Relaxed structures from a DFT study of In on P's site at the P core of the 30° Shockley partial in InP (F-43m)

They can include metastable forms and reference structures, such as a clean host or a free molecule. Learned potentials proposed many of the starting structures, and made any amorphous part.

The defect in the dipole's cell (In289P287, charge -2), relaxed in r2SCAN:
576
Lattice="22.3452 -20.4671 0.9988 21.172 20.4671 -0.9253 0 0 16.707" pbc="T T T"
P 13.006 9.8 -0.409
In 27.552 7.217 -0.257
P 27.516 9.768 -0.257
In 15.434 10.636 -0.277
In 29.911 10.648 -0.345
P 17.904 6.396 -0.23
P 25.145 6.371 -0.196
In 20.319 7.231 -0.195
P 20.289 9.787 -0.208
In 22.701 10.634 -0.203
P 15.465 13.198 -0.25
P 22.7 13.188 -0.163
In 17.891 14.045 -0.172
In 25.108 14.047 -0.196
In 25.22 3.818 -0.136
P 17.962 16.602 -0.078
P 25.144 16.597 -0.112
In 20.388 17.47 -0.056
In 22.943 0.415 0.022
P 13.543 -0.438 0.086
In 27.994 -2.98 0.235
In 13.484 -2.991 0.283
P 30.527 -7.226 0.392
In 11.192 -6.558 0.447
P 32.973 -3.741 0.368
In 32.947 -6.321 0.483
P 11.196 -4.073 0.487
P 8.744 -7.289 0.624
In 6.374 -2.968 0.769
In 35.413 -2.929 0.849
P 6.407 -0.417 0.891
In 4.077 0.44 0.958
P 42.946 -0.439 1.1
In 40.559 0.424 1.168
P 35.612 -0.397 1.279
P 4.403 2.991 1.25
In 6.861 3.823 1.33
P 6.92 6.395 1.423
In 35.926 3.882 1.518
In 9.952 -0.58 1.643
P 35.972 6.43 1.556
In 9.362 7.203 1.618
P 11.957 3.002 1.726
P 33.52 3.124 1.688
In 31.148 7.287 1.701
P 31.132 9.827 1.728
In 11.793 10.675 1.664
In 14.334 3.887 1.839
P 14.275 6.444 1.76
P 28.764 6.383 1.827
In 16.692 7.261 1.849
P 16.668 9.815 1.823
In 26.298 10.602 1.838
In 28.827 3.825 1.888
P 21.522 6.372 1.903
In 23.932 7.213 1.893
P 23.89 9.763 1.884
In 19.086 10.649 1.88
P 26.273 13.143 1.877
P 19.097 13.204 1.92
In 21.513 14.055 1.935
P 31.262 -0.455 1.979
P 19.187 2.977 1.951
P 26.429 2.968 1.957
In 21.594 3.818 1.967
P 21.568 16.61 2.03
In 23.986 17.478 1.998
P 24.18 -0.441 2.107
In 19.345 0.424 2.126
In 26.578 0.415 2.071
P 16.953 -0.419 2.165
In 12.317 0.456 2.165
P 19.525 -17.483 2.299
In 21.935 -16.62 2.253
P 22.006 -14.06 2.337
In 24.425 -13.211 2.345
In 21.99 -6.39 2.338
P 21.926 -3.836 2.259
In 17.077 -2.972 2.29
In 24.338 -2.992 2.269
In 33.505 0.659 2.332
In 17.2 -13.191 2.396
P 17.2 -10.638 2.422
P 24.445 -10.65 2.373
In 19.607 -9.79 2.374
In 26.866 -9.804 2.419
P 19.58 -7.236 2.353
P 26.854 -7.244 2.385
In 14.735 -6.384 2.438
P 14.686 -3.832 2.387
P 29.231 -3.838 2.356
In 31.65 -2.952 2.393
In 29.277 -6.395 2.46
In 9.918 -3.11 2.544
P 31.727 -10.682 2.561
In 12.377 -9.819 2.559
P 12.353 -7.28 2.59
P 34.161 -7.214 2.599
In 7.5 -6.478 2.723
In 36.597 -6.398 2.827
P 7.513 -3.966 2.802
P 36.656 -3.839 2.919
In 39.104 -3.009 3.018
In 7.848 0.478 2.959
P 2.97 -0.428 3.09
P 39.362 -0.46 3.237
In 0.588 0.432 3.155
In 36.974 0.37 3.348
P 8.067 3.029 3.459
P 37.097 2.953 3.57
In 10.557 3.722 3.717
P 10.584 6.323 3.732
In 34.777 7.264 3.66
In 32.38 3.985 3.804
P 32.346 6.511 3.794
In 12.997 7.221 3.829
P 13.006 9.799 3.774
In 29.928 10.649 3.834
In 27.558 7.233 3.918
P 27.524 9.783 3.918
In 15.431 10.643 3.902
P 15.455 13.206 3.93
P 15.543 2.98 3.963
P 30.036 2.965 3.963
In 17.958 3.823 4.026
In 25.219 3.821 4.038
P 17.896 6.383 3.95
P 25.153 6.376 3.979
In 20.312 7.226 3.987
P 20.288 9.784 3.971
In 22.702 10.636 3.976
P 22.71 13.193 4.016
In 17.881 14.045 4.011
In 25.122 14.054 3.977
In 30.123 0.387 4.107
P 22.818 2.97 4.063
P 17.942 16.602 4.114
P 25.173 16.613 4.07
In 20.365 17.468 4.126
P 27.734 -0.452 4.197
P 20.59 -0.436 4.201
In 22.978 0.418 4.186
P 23.127 -17.474 4.339
In 25.555 -16.617 4.342
In 20.712 -2.988 4.341
In 15.717 0.429 4.251
In 18.315 -16.629 4.395
P 25.63 -14.053 4.437
In 20.798 -13.209 4.43
P 23.207 -7.242 4.433
In 18.37 -6.39 4.443
P 18.313 -3.838 4.368
P 25.563 -3.845 4.376
In 27.981 -2.994 4.419
P 13.322 -0.422 4.39
P 18.39 -14.066 4.471
In 28.058 -13.205 4.503
P 20.813 -10.649 4.46
P 28.089 -10.638 4.519
In 15.998 -9.793 4.52
In 23.227 -9.8 4.457
P 15.97 -7.244 4.505
In 25.625 -6.4 4.462
P 32.987 -3.728 4.542
In 13.462 -2.974 4.468
P 13.604 -10.665 4.614
In 30.519 -9.794 4.629
P 30.531 -7.219 4.568
In 11.13 -6.397 4.679
In 32.951 -6.312 4.658
P 11.077 -3.845 4.708
P 8.735 -7.277 4.797
In 6.424 -2.999 4.898
In 35.454 -2.972 5.02
P 6.63 -0.428 5.047
In 33.59 0.652 5.129
In 4.237 0.439 5.167
P 42.874 -0.439 5.289
In 40.488 0.427 5.369
P 4.425 3 5.432
P 35.833 -0.474 5.481
In 6.854 3.891 5.51
P 6.914 6.444 5.621
In 35.953 3.889 5.674
P 35.982 6.435 5.735
In 9.364 7.217 5.785
In 11.793 10.681 5.84
P 11.829 2.885 5.908
P 33.564 3.101 5.861
P 14.227 6.358 5.939
In 31.142 7.292 5.902
P 31.132 9.829 5.915
In 14.261 3.785 6.016
In 28.816 3.829 6.03
P 28.759 6.386 6.001
In 16.652 7.213 6.023
P 16.647 9.777 5.996
In 26.316 10.626 6.014
P 19.202 2.977 6.126
P 26.421 2.969 6.13
In 21.607 3.824 6.144
P 21.533 6.379 6.079
In 23.943 7.224 6.067
P 23.907 9.779 6.06
In 19.068 10.625 6.055
P 19.09 13.184 6.093
P 26.302 13.177 6.057
In 21.506 14.044 6.109
P 31.469 -0.383 6.182
P 21.561 16.602 6.199
In 23.973 17.479 6.163
P 17.018 -0.44 6.296
P 24.155 -0.445 6.298
In 19.395 0.426 6.278
In 26.541 0.415 6.271
In 21.921 -16.617 6.43
P 21.926 -3.839 6.443
In 24.336 -2.995 6.45
P 19.508 -17.481 6.475
P 22.001 -14.057 6.513
In 24.418 -13.201 6.522
P 24.445 -10.64 6.549
P 19.581 -7.237 6.534
In 21.991 -6.394 6.518
P 14.717 -3.864 6.523
P 29.257 -3.814 6.529
In 17.104 -2.992 6.452
In 12.122 0.395 6.532
In 17.208 -13.189 6.571
P 17.204 -10.637 6.603
In 19.611 -9.791 6.553
In 26.867 -9.794 6.599
P 26.864 -7.232 6.562
In 14.76 -6.413 6.601
In 29.288 -6.377 6.636
In 31.679 -2.907 6.57
P 31.727 -10.672 6.739
In 12.386 -9.848 6.706
P 12.377 -7.313 6.705
P 34.159 -7.211 6.778
In 7.534 -6.444 6.899
In 9.939 -3.12 6.896
In 36.593 -6.4 7.018
P 7.527 -3.9 6.996
P 36.642 -3.843 7.128
In 39.082 -2.994 7.207
P 2.957 -0.426 7.214
In 7.659 0.44 7.228
In 0.578 0.439 7.293
P 39.301 -0.443 7.457
In 36.912 0.449 7.602
P 8.076 2.968 7.595
P 9.928 -0.634 7.72
P 37.098 3.002 7.759
In 34.769 7.263 7.839
In 10.554 3.732 7.932
P 10.57 6.321 7.905
P 13.002 9.788 7.947
In 32.366 3.899 7.953
P 32.356 6.45 7.962
In 12.991 7.209 8.006
In 29.915 10.647 8.012
P 15.553 2.972 8.132
P 29.999 2.998 8.129
P 17.894 6.386 8.123
In 27.554 7.223 8.098
P 20.285 9.783 8.147
P 27.518 9.777 8.096
In 15.43 10.627 8.078
P 15.461 13.19 8.105
In 30.178 0.452 8.211
P 22.82 2.97 8.243
In 17.964 3.831 8.192
In 25.224 3.822 8.218
P 25.148 6.376 8.158
In 20.312 7.226 8.16
In 22.7 10.631 8.151
P 22.701 13.187 8.192
In 17.886 14.039 8.183
In 25.111 14.04 8.155
P 25.13 16.594 8.241
P 27.787 -0.435 8.342
P 17.954 16.596 8.278
In 20.378 17.467 8.302
P 20.565 -0.434 8.397
In 15.86 0.435 8.375
In 22.959 0.417 8.379
P 23.122 -17.47 8.512
In 25.548 -16.609 8.513
In 20.708 -2.987 8.521
P 13.525 -0.487 8.478
In 18.327 -16.619 8.581
P 25.624 -14.048 8.613
In 20.801 -13.205 8.609
P 20.819 -10.646 8.637
In 23.232 -9.797 8.637
P 23.215 -7.239 8.61
In 18.368 -6.393 8.624
In 25.631 -6.393 8.638
P 18.306 -3.839 8.554
P 25.576 -3.837 8.551
In 13.553 -3.043 8.634
In 27.995 -2.98 8.588
P 18.393 -14.059 8.65
In 28.047 -13.192 8.7
P 28.082 -10.63 8.707
In 15.99 -9.8 8.7
P 15.965 -7.247 8.692
P 30.525 -7.221 8.747
P 32.971 -3.739 8.723
P 13.588 -10.655 8.798
In 30.515 -9.795 8.808
In 11.185 -6.572 8.827
In 32.946 -6.319 8.838
P 11.231 -4.059 8.84
P 8.74 -7.281 8.972
In 6.355 -3.005 9.094
In 35.412 -2.928 9.203
P 6.386 -0.442 9.236
In 4.052 0.467 9.352
P 42.926 -0.441 9.459
In 40.543 0.426 9.523
P 35.61 -0.396 9.63
P 4.402 3.005 9.609
In 6.864 3.824 9.683
P 6.917 6.389 9.788
In 35.927 3.875 9.871
P 35.977 6.421 9.909
P 9.972 -0.645 9.971
P 33.52 3.122 10.042
In 9.358 7.202 9.971
In 11.791 10.67 10.017
P 11.888 2.919 10.066
P 14.242 6.379 10.114
In 31.15 7.288 10.055
P 31.134 9.83 10.084
In 14.299 3.816 10.192
In 28.83 3.828 10.242
P 28.766 6.386 10.18
In 16.665 7.223 10.203
In 23.939 7.227 10.246
P 16.652 9.784 10.176
P 23.908 9.782 10.236
In 19.073 10.631 10.234
In 26.318 10.632 10.193
P 26.31 13.185 10.23
P 31.259 -0.455 10.333
P 19.19 2.977 10.301
P 26.432 2.971 10.31
In 21.599 3.823 10.319
P 21.528 6.379 10.255
P 19.09 13.189 10.274
In 21.507 14.044 10.29
In 26.586 0.417 10.425
P 21.56 16.601 10.383
In 23.975 17.468 10.357
P 16.967 -0.43 10.518
P 24.192 -0.441 10.463
In 12.246 0.4 10.475
In 19.358 0.426 10.478
In 21.927 -16.616 10.612
P 21.933 -3.838 10.616
In 17.107 -2.984 10.643
In 24.343 -2.992 10.624
P 19.519 -17.481 10.655
P 21.999 -14.057 10.694
In 17.202 -13.195 10.75
In 24.416 -13.207 10.705
P 24.44 -10.646 10.731
In 19.612 -9.794 10.728
P 19.588 -7.24 10.709
P 26.85 -7.237 10.745
In 21.996 -6.393 10.693
P 14.72 -3.857 10.747
P 29.229 -3.836 10.711
In 31.649 -2.951 10.748
In 33.503 0.658 10.686
P 17.206 -10.642 10.778
In 26.858 -9.795 10.786
In 14.759 -6.41 10.791
In 29.274 -6.393 10.816
In 9.973 -3.114 10.825
P 31.723 -10.684 10.915
In 12.384 -9.835 10.91
P 12.371 -7.294 10.941
P 34.158 -7.219 10.953
In 7.543 -6.428 11.075
P 7.56 -3.881 11.137
In 36.593 -6.402 11.181
In 7.815 0.417 11.171
P 36.65 -3.842 11.273
In 39.098 -3.012 11.373
P 2.936 -0.438 11.443
In 0.559 0.437 11.511
P 39.351 -0.463 11.591
In 36.966 0.37 11.703
P 8.139 2.923 11.754
P 37.094 2.952 11.927
In 34.781 7.255 12.012
In 10.603 3.721 12.108
P 10.582 6.312 12.079
P 32.348 6.51 12.147
P 13.003 9.787 12.124
In 32.38 3.984 12.158
In 12.999 7.209 12.186
In 29.93 10.664 12.185
P 15.535 2.972 12.317
P 30.037 2.965 12.317
P 17.891 6.377 12.303
P 25.156 6.381 12.331
In 20.309 7.224 12.339
In 27.56 7.241 12.27
P 20.288 9.782 12.323
P 27.528 9.793 12.272
In 15.428 10.635 12.254
In 22.703 10.636 12.329
P 15.452 13.199 12.281
In 25.129 14.054 12.335
P 22.821 2.973 12.414
In 17.956 3.817 12.375
In 25.221 3.826 12.389
P 22.716 13.193 12.367
In 17.878 14.04 12.364
P 25.186 16.611 12.414
P 20.602 -0.437 12.548
In 22.988 0.422 12.537
In 30.123 0.387 12.462
P 17.938 16.597 12.466
In 20.361 17.463 12.481
P 27.735 -0.451 12.553
In 15.683 0.42 12.566
P 23.124 -17.472 12.695
In 25.552 -16.614 12.707
P 18.32 -3.841 12.73
P 25.563 -3.841 12.735
In 20.718 -2.989 12.697
P 13.267 -0.443 12.67
In 18.31 -16.628 12.752
P 18.386 -14.065 12.829
P 25.625 -14.053 12.794
In 20.793 -13.207 12.788
P 20.81 -10.647 12.819
In 23.224 -9.798 12.816
P 23.206 -7.241 12.792
In 18.377 -6.393 12.798
In 25.623 -6.396 12.822
In 13.48 -2.997 12.815
In 27.982 -2.993 12.775
In 28.056 -13.215 12.87
P 28.087 -10.647 12.877
In 16.003 -9.797 12.876
P 15.979 -7.248 12.868
P 30.529 -7.222 12.922
P 32.985 -3.73 12.896
P 13.612 -10.676 12.963
In 30.516 -9.798 12.985
In 11.132 -6.385 13.002
In 32.948 -6.314 13.012
P 11.079 -3.816 13.008
P 8.737 -7.257 13.154
In 6.435 -2.993 13.277
P 6.662 -0.432 13.328
In 35.451 -2.973 13.374
In 4.247 0.427 13.478
In 33.589 0.651 13.484
P 42.855 -0.443 13.639
In 40.474 0.428 13.722
P 35.832 -0.475 13.838
P 4.443 2.983 13.776
In 6.9 3.797 13.857
P 6.933 6.372 13.949
In 35.951 3.89 14.032
P 35.979 6.436 14.093
In 9.366 7.201 14.145
P 33.563 3.101 14.216
In 11.791 10.675 14.191
P 11.866 2.908 14.268
P 14.237 6.371 14.296
In 31.141 7.296 14.253
P 16.651 9.783 14.349
P 31.131 9.833 14.263
In 14.284 3.802 14.386
In 28.815 3.83 14.383
P 21.534 6.38 14.43
P 28.759 6.387 14.351
In 16.66 7.221 14.379
In 23.943 7.225 14.419
P 23.907 9.779 14.413
In 19.072 10.629 14.409
In 26.315 10.628 14.371
P 19.093 13.187 14.444
P 26.303 13.177 14.415
P 31.469 -0.384 14.537
P 19.201 2.98 14.475
P 26.42 2.97 14.483
In 21.607 3.825 14.494
In 21.509 14.046 14.461
P 21.57 16.602 14.546
In 23.987 17.476 14.517
P 17.007 -0.433 14.604
In 19.385 0.428 14.608
In 26.54 0.417 14.626
P 24.152 -0.443 14.654
P 19.505 -17.481 14.83
In 21.918 -16.616 14.787
P 21.923 -3.837 14.802
In 17.088 -2.984 14.8
In 24.333 -2.992 14.807
In 12.102 0.394 14.824
P 21.997 -14.056 14.869
In 17.206 -13.187 14.929
In 24.415 -13.201 14.88
P 24.444 -10.641 14.905
In 19.608 -9.789 14.912
P 19.578 -7.234 14.896
P 26.863 -7.233 14.917
In 21.988 -6.391 14.875
P 14.699 -3.847 14.893
P 29.257 -3.815 14.884
In 31.679 -2.908 14.924
P 17.202 -10.635 14.964
In 12.385 -9.845 15.042
In 26.867 -9.796 14.954
P 12.374 -7.312 15.025
In 14.751 -6.398 14.95
In 29.288 -6.379 14.991
P 31.726 -10.685 15.088
P 34.157 -7.216 15.128
In 9.944 -3.099 15.224
In 7.534 -6.433 15.27
In 36.592 -6.402 15.37
P 7.532 -3.897 15.363
P 36.642 -3.845 15.48
P 2.958 -0.43 15.524
In 7.686 0.42 15.548
In 39.082 -2.995 15.56
In 0.582 0.437 15.625
P 9.954 -0.623 15.734
P 39.3 -0.443 15.815
In 36.913 0.45 15.958
P 8.109 2.95 15.967
P 37.097 3.004 16.115
In 34.764 7.276 16.193
In 10.595 3.729 16.313
In 32.364 3.902 16.306
P 10.58 6.324 16.259
P 32.354 6.453 16.313
In 12.996 7.224 16.362
P 15.57 2.986 16.493
P 29.999 2.999 16.482
In 17.972 3.84 16.546
In 30.177 0.452 16.565
P 22.816 2.968 16.596
P 20.545 -0.43 16.742
P 27.785 -0.435 16.697
In 15.865 0.435 16.7
P 23.13 -17.473 16.857
In 18.327 -16.618 16.937
In 25.562 -16.621 16.866
P 18.288 -3.827 16.908
P 25.575 -3.836 16.906
In 20.692 -2.983 16.874
P 18.392 -14.058 17.006
P 25.632 -14.057 16.957
In 20.8 -13.205 16.966
In 28.064 -13.221 17.029
P 28.089 -10.651 17.046
P 20.817 -10.646 16.993
In 23.23 -9.797 16.992
P 15.949 -7.233 17.048
P 23.213 -7.239 16.965
In 18.353 -6.382 16.978
In 25.63 -6.393 16.992
P 13.578 -10.64 17.148
In 15.981 -9.786 17.055
In 30.517 -9.802 17.159
